Compound & Symmetry & Case & Theory & Result \\
\hline
MnPt8(411) surface & I4/mmm & - & r2SCAN & workfunction 5.37 eV \\
ThGe2 & Cmmm & (111) surface & r2SCAN & surface energy 1.05 J m-2 \\
Lu4AlN3 & P63/mmc & - & r²SCAN+rVV10 & shear elastic modulus 104 GPa; E-modulus 248 GPa \\
NaGeN & P63mc & - & r2SCAN & shear elastic modulus 55 GPa; E-modulus 134 GPa \\
RbScO2(10-11) surface & R-3m & - & r²SCAN+rVV10 & surface energy 0.78 J m-2 \\
PdIn3 & Cmcm & neutral Pd vacancy, Pd-rich & r2SCAN & formation energy 1.66 eV \\
NaCu6In6 & Immm & - & r2SCAN & calculated density 8.03 g/cm3; E_hull (compound itself excluded from the hull) 20 meV atom⁻¹; atomisation energy per atom 3.06 eV atom⁻¹; N(EF) 0.36 per eV per atom \\
Y4C5(10-1) surface & P2/m & - & r2SCAN & workfunction 3.56 eV \\
HgC2NH8Br3 & P21/m & - & r²SCAN+rVV10 & ΔHf -0.40 eV atom⁻¹ \\
Ba4In6O13 & Iba2 & - & the study of doping limits (r²SCAN, against HSE06's band edges) & p-type Fermi-level pinning energy above the valence-band maximum 0.13 eV \\
TiTeS & P3m1 & - & r²SCAN+rVV10 & theoretical bandgap 0.00 eV \\
ScNbO4 & P21/c & - & HSE06 & magnetization M 0.00 μB/atom \\